| Formula | System | Theory | Remark | Result |
|---|---|---|---|---|
| wurtzite beryllium oxide | H interstitial paired with a B-for-Be substitution (H(i)–B(Be)), charge -2, atom: O with 3 Be at 1.57 to 1.67 Å and 1 B at 1.59 Å, 1.6 Å from the defect | r2SCAN ΔSCF | such values missed their lab check | O 1s core-level shift relative to the perfect crystal -1.21 eV; initial-state component of the oxygen 1s XPS chemical shift, referenced to the defect-free host -0.89 eV; final-state relaxation contribution to the O 1s BE shift from the perfect-lattice value -0.32 eV |
| amorphous Ga-Zn-O with Ga:Zn = 5:1 | O atom (neighbours Ga at 1.84 Å (which has 4 O), Ga at 1.84 Å (3 O), Zn at 1.89 Å (4 O); 2.61 Å from the defect) at an O vacancy holding one H (charge -1; as H on metal; the missing O was bonded to 3 Ga; nearest metals Ga at 1.8 Å, Ga at 1.8 Å, Ga at 1.9 Å, Zn at 3.6 Å and Ga at 3.6 Å) | HSE06 ΔSCF on r2SCAN geometries | not checked against measurements; a learned potential made the glass; metals trap two of the electrons; without the cell's charged background, about 0.2 eV higher per unit of positive charge | core-electron binding energy shift ΔCEBE of O 1s from the O mean in the defect-free film -0.34 eV |
| amorphous Ga-Zn-O with Ga:Zn = 2:1 | O atom (of a hydroxyl; neighbours Zn at 2.02 Å (which has 4 O), Zn at 2.11 Å (5 O), Ga at 2.23 Å (4 O); H at 0.967 Å; 0.97 Å from the defect) at interstitial H (charge -1; as a hydroxyl; nearest metals Ga at 2.5 Å, Zn at 2.5 Å, Zn at 2.5 Å, Ga at 3.0 Å and Ga at 3.0 Å) | r2SCAN ΔSCF | a learned potential made the glass; metals trap two of the electrons; includes a lasting rearrangement of the glass; without the cell's charged background, about 0.2 eV higher per unit of positive charge | core-electron binding energy shift ΔCEBE of O 1s from the O mean in the defect-free film 0.41 eV |
| amorphous HfO2 on amorphous In2O3 | O atom (bonded to 1 O at 1.45 Å, 1 Hf at 2.11 Å and 1 In at 2.17 Å; 4.5 Å from the defect's centre; 0.2 Å into the amorphous In2O3 from the interface) at Al on In's site with added H (charge +3; 4.1 Å into the amorphous In2O3 from the interface) in a stack | HSE06 ΔSCF | atoms' shifts narrowly missed their lab check; one small model of the interface; includes a wider rearrangement of the stack | ΔBE(O 1s) vs. the interior mean of defect-free amorphous In2O3 2.93 eV |
| clean amorphous HfO2 | O atom (bonded to H and C, and to Hf of the surface; donating an H bond to O) of intact adsorbed EtOH, adsorbed at a surface density of 0.84 × 10¹⁴ per cm² | PBEsol ΔSCF on r2SCAN+rVV10 geometries | not checked against measurements; one small patch, and a learned potential made the glass; at best metastable, as a reacted form is lower | O 1s CLS vs. O bonded to H and C in gas-phase ethanol -0.91 eV |
| amorphous In-Ga-O with In:Ga = 1:2 | O atom (of a hydroxyl; neighbours Ga at 1.94 Å (which has 4 O), In at 2.13 Å (6 O); H at 0.984 Å; 0.98 Å from the defect) at interstitial H (charge -1; as a hydroxyl; nearest metals Ga at 2.5 Å, In at 2.6 Å, Ga at 2.8 Å, In at 2.9 Å and Ga at 2.9 Å) | HSE06 ΔSCF on r2SCAN geometries | a learned potential made the glass; metals trap two of the electrons, and in HSE06 such forms are almost never as stable as charge +1; includes a lasting rearrangement of the glass; without the cell's charged background, about 0.2 eV higher per unit of positive charge | core-electron binding energy shift ΔCEBE of O 1s from the O mean in the defect-free film 0.50 eV |
| NH2/NH-terminated β-Si3N4(0001) with 6.0 NH2 nm⁻² and 6.0 NH nm⁻² | O atom (in C3NiO3; bonded to C; one of 3 alike) of the adsorbed product of the step Ni(CO)4 → Ni(CO)3* + CO, adsorbed at a surface density of 0.67 × 10¹⁴ per cm² | r2SCAN ΔSCF on r2SCAN+rVV10 geometries | not checked against measurements; the product may have lower forms; less sure, as electrons probably drifted into a level that the hole pulls down | O 1s core-electron binding energy shift (ΔCEBE) relative to O bound to C in an isolated Ni(CO)4 molecule -2.76 eV; screening contribution to the O 1s binding energy shift with respect to O bound to C in gaseous Ni(CO)4 -1.12 eV |
| amorphous In-Ga-Zn-O (In:Ga:Zn = 1:3:2) | O atom (neighbours Ga at 1.91 Å (which has 5 O), Ga at 1.92 Å (4 O), Zn at 1.97 Å (4 O), Ga at 2.28 Å (5 O); 3.67 Å from the defect) at interstitial H (charge -1; as H on metal; nearest metals Ga at 1.8 Å, Zn at 1.8 Å, Zn at 2.8 Å, In at 2.9 Å and Ga at 3.1 Å) | LAK ΔSCF on r2SCAN geometries | not checked against measurements; a learned potential made the glass; usually not the lowest form at this charge; without the cell's charged background, about 0.2 eV higher per unit of positive charge | core-electron binding energy shift ΔCEBE of O 1s from the O mean in the defect-free film -0.63 eV |